Calculated properties

When TaMo3W4B4 (Amm2) is calculated with r2SCAN+SOC (remark: doubtful: it includes the strain energy of another functional's geometry), the energy of formation is -0.3 eV/atom.

When BeZnS2 (Cm) is calculated with HSE06, the energy of formation is -1.1 eV/atom.

We ran HSE06 on V2W4CN5 (P3m1) and found that its energy of formation is -0.5 eV/atom.

When YAu2In (P6_3/mmc) is calculated with LDA (remark: doubtful: it includes the strain energy of another functional's geometry), the energy of formation is -0.7 eV/atom.

We ran OFR2 on V3Ru5 (Pbam) (remark: doubtful: it includes the strain energy of another functional's geometry) and found that its energy of formation is -0.3 eV/atom.

When YZrN2 (R-3m) is calculated with HSE06 (remark: doubtful: it includes the strain energy of another functional's geometry), the energy of formation is -1.9 eV/atom.

When Cd2OSe (I-42d) is calculated with SevenNet-0+D3(BJ) (machine-learned potential), the energy of formation is -0.8 eV/atom.

We ran HSE06 on Zn2WO4 (C2/c) and found that its energy of formation is -1.6 eV/atom.